Crystal  Symmetry  System  Functional  Result
Mg4CdTe5  P3m1  (10-10) surface  band alignment in G0W0 (on r2SCAN's bands)  IP (G0W0) 6.78 eV; G0W0 electron affinity 3.78 eV; G0W0 driving force for photocatalytic hydrogen evolution at pH 7 0.24 eV; hole driving force for water oxidation (G0W0, pH 7) 1.53 eV; min(HER margin, OER margin) at pH = 7 (G0W0, lowest-energy facet) 0.24 eV
tetragonal Ga₂GeS  I4̄2d, tetragonal  -  r2SCAN+rVV10  crystal density 4.65 g cm⁻³; E_hull (compound itself excluded from the hull) 15 meV per atom; E_coh per atom 3.67 eV atom⁻¹
rhombohedral LaHfN₂  R3̄m, rhombohedral  -  r2SCAN meta-GGA  surface energy of the easiest face's energetically favored termination at the upper limit of the N chemical potential 1.10 J m-2; N-rich-limit work function ϕ of the energetically favoured termination of the easiest-to-form face 1.71 eV
Li3AlH6  R-3  -  r2SCAN meta-GGA  net magnetic moment μ 0.00 μB per atom